First-principles data

Within r²SCAN, Co₂AlGe (P4/mmm) is found to have a ⟨q_Bader⟩(Co) of -0.99 e, a ⟨q_Bader⟩(Al) of 1.96 e and a ⟨q_Bader⟩(Ge) of 0.03 e.

Within r2SCAN+rVV10, Pt2Bi3Te (P21) is found to have a ⟨q_Bader⟩(Pt) of -0.75 e, a ⟨q_Bader⟩(Bi) of 0.48 e and a ⟨q_Bader⟩(Te) of 0.04 e.

CePu₂O₄ (Fd-3m) was studied in r2SCAN+U, where its ⟨q_Bader⟩(Ce) equals 1.84 e, its ⟨q_Bader⟩(Pu) equals 1.91 e and its ⟨q_Bader⟩(O) equals -1.42 e.

Within r2SCAN+rVV10, MnCr2GeTe6 (R3) is found to have a ⟨q_Bader⟩(Mn) of 0.91 e, a ⟨q_Bader⟩(Cr) of 0.99 e, a ⟨q_Bader⟩(Ge) of 0.45 e and a ⟨q_Bader⟩(Te) of -0.56 e.

PaZrN₃ (C2/m) was studied in r²SCAN, where its ⟨q_Bader⟩(Pa) equals 2.54 e, its ⟨q_Bader⟩(Zr) equals 2.36 e and its ⟨q_Bader⟩(N) equals -1.64 e.

Within r²SCAN, Y₂PdCuAl₄ (Amm2) is found to have a ⟨q_Bader⟩(Y) of 1.58 e, a ⟨q_Bader⟩(Pd) of -3.22 e, a ⟨q_Bader⟩(Cu) of -2.23 e and a ⟨q_Bader⟩(Al) of 0.57 e.

Pd₂As (Cmc2₁) was studied in r²SCAN, where its ⟨q_Bader⟩(Pd) equals -0.06 e and its ⟨q_Bader⟩(As) equals 0.12 e.

BaCd(SO₄)₂ (C2/m) was studied in r²SCAN, where its ⟨q_Bader⟩(Ba) equals 1.73 e, its ⟨q_Bader⟩(Cd) equals 1.51 e, its ⟨q_Bader⟩(S) equals 4.08 e and its ⟨q_Bader⟩(O) equals -1.43 e.

CaIrInGa (Cmc2₁) was studied in r²SCAN, where its ⟨q_Bader⟩(Ca) equals 1.39 e, its ⟨q_Bader⟩(Ir) equals -1.60 e, its ⟨q_Bader⟩(In) equals 0.12 e and its ⟨q_Bader⟩(Ga) equals 0.10 e.

Within r²SCAN, silver orthovanadate (Pmn2₁) is found to have a ⟨q_Bader⟩(Ag) of 0.67 e, a ⟨q_Bader⟩(V) of 2.21 e and a ⟨q_Bader⟩(O) of -1.06 e.

BaLaCu₂Sb₂ (P-3m1) was studied in r2SCAN+rVV10, where its ⟨q_Bader⟩(Ba) equals 1.28 e, its ⟨q_Bader⟩(La) equals 1.49 e, its ⟨q_Bader⟩(Cu) equals -0.36 e and its ⟨q_Bader⟩(Sb) equals -1.03 e.

Within r2SCAN+rVV10, La₈NSe₄S₃ (R-3m) is found to have a ⟨q_Bader⟩(La) of 1.55 e, a ⟨q_Bader⟩(N) of -1.92 e, a ⟨q_Bader⟩(Se) of -1.44 e and a ⟨q_Bader⟩(S) of -1.58 e.

Sr₂CaAuN (P4/mmm) was studied in r2SCAN+rVV10, where its ⟨q_Bader⟩(Sr) equals 1.32 e, its ⟨q_Bader⟩(Ca) equals 1.33 e, its ⟨q_Bader⟩(Au) equals -1.93 e and its ⟨q_Bader⟩(N) equals -2.04 e.

Within r2SCAN+U, RbCe₂Br₇ (Cmmm) is found to have a ⟨q_Bader⟩(Rb) of 0.92 e, a ⟨q_Bader⟩(Ce) of 2.01 e and a ⟨q_Bader⟩(Br) of -0.71 e.

Within r²SCAN, Zr₃Nb₂Ir₃ (P6₃/mcm) is found to have a ⟨q_Bader⟩(Zr) of 1.42 e, a ⟨q_Bader⟩(Nb) of 1.09 e and a ⟨q_Bader⟩(Ir) of -2.15 e.

ZrNiRhPt (Pmmm) was studied in r²SCAN, where its ⟨q_Bader⟩(Zr) equals 1.78 e, its ⟨q_Bader⟩(Ni) equals -0.10 e, its ⟨q_Bader⟩(Rh) equals -0.63 e and its ⟨q_Bader⟩(Pt) equals -1.06 e.